transition-state theory on rev-vdW-DF2//r2SCAN+rVV10 gives MoO2Cl2 adsorbed on a full inhibitor layer of aniline (bound by aniline → C6H6N* + H*; 1.7 per nm²) on bare a-HfO2 (1.19 nm² periodic slab model) (remark: not checked against measurements; one patch of a glass that a learned potential made; with estimated vibrations) an Arrhenius parameter E_a of molecular desorption at 400 °C of 1.18 eV, a log10 k_des (k_des in s⁻¹) for desorption of the intact molecule at 250 °C of 5.7, a log10 k_des (k_des in s⁻¹) for desorption of the intact molecule at 400 °C of 8.2 and a log10 k_des (k_des in s⁻¹) for desorption of the intact molecule at 550 °C of 9.8.